{"compound": "t-tellurium", "system": "interstitial Fe atom (Fe_i)", "method": "HSE06", "remark": "a lower state may be missing; a charge may not be stable; a further charge may be stable; this method missed its lab check", "maximum stable charge state, q_max [e]": 2}
{"compound": "gaseous InCl2(NEtMe)", "system": "name: dichloro(ethylmethylamido)indium", "method": "binary-encounter-Bethe (BEB) theory on G0W0 levels//ωB97X-D3(BJ)", "remark": "not checked against measurements", "total EI cross section (10 eV) [Å²]": 0.181, "total EI cross section (12 eV) [Å²]": 0.687, "total EI cross section (15 eV) [Å²]": 3.21, "total EI cross section (20 eV) [Å²]": 8.16, "total EI cross section (30 eV) [Å²]": 15.1, "total EI cross section (50 eV) [Å²]": 20.8}